Simulation summary

Formula, Space group, System, Functional, Result
Ga2MgNd (1 1 2) surface, I4_1/amd, -, r2SCAN, work function Φ 3.9 eV
Pt4Hf3, R-3, "neutral vacant Hf site (Va_Hf), at the Hf-rich extreme", r2SCAN, ΔEf 3.1 eV
Hf2Zr2TiC4N, C2/m, dilute Cu solute, r2SCAN, Cu solution enthalpy 2.30 eV; E_sol(Cu) at the solubility limit 2.30 eV; Cu solute misfit volume ΔV 10.8 Å^3; enthalpy of solution at saturation relative to that from the pure element 0.00 eV
Nd2O3, R-3c, (01-12) surface, r2SCAN, adsorption energy of the undissociated CH4 molecule with the r²SCAN meta-GGA -0.21 eV
GaSiAs, Imm2, -, G0W0@r2SCAN (with r2SCAN's spin-orbit coupling added), "theoretical direct bandgap Eg,dir (G0W0 with SOC) 1.43 eV; smallest vertical gap minus band gap by single-shot GW including spin-orbit effects 0.00 eV"
In2MgPbNa4Se2S6, P2/m, neutral vacant In site (Va_In), r2SCAN, change in net spin moment caused by a single vacancy 0.00 μB
CsHf20HTe8, Pm, -, r2SCAN+rVV10, magnetization M 0.0 μB/atom
AuRb3Se2, R-3c, -, "an optimally tuned hybrid (PBE-based, with a spin-orbit correction)", min. direct gap minus Eg (optimally tuned hybrid DFT) 0.00 eV